Calculated properties

Formula & Case & Theory & Remark & X-ray absorption cross-section σ at O K-edge peak 1 of 3 [Mb] & O K-edge XANES peak height (absolute cross section, 2nd of 3 peaks) [Mb] & O K-edge XANES peak cross-section (peak 3 of 3) [Mb] \\
\hline
amorphous In-Ga oxide (In:Ga = 1:2) & O atom (neighbours Ga at 1.90 Å (which has 4 O), Ga at 2.02 Å (6 O), In at 2.08 Å (5 O), In at 2.49 Å (6 O)), defect-free, quenched sample 6, 1 eV broadening, energy scale calibrated to ZnO's measured peak & r2SCAN with half a core hole & not checked against measurements; a learned potential made the glass & 1.00 & 0.98 & 1.07 \\
amorphous InGaZnO₄ with a low mass density of 5.24 g cm⁻³ & O atom (neighbours Ga at 1.87 Å (which has 4 O), Ga at 1.88 Å (4 O), In at 2.20 Å (5 O)), non-defective cell, melt-quench realization 8, spectrum broadened by 1 eV, photon energies calibrated using the experimental ZnO peak & LAK with a full core hole on r2SCAN geometries & not checked against measurements; a learned potential made the glass & 1.10 & 0.41 & 0.38 \\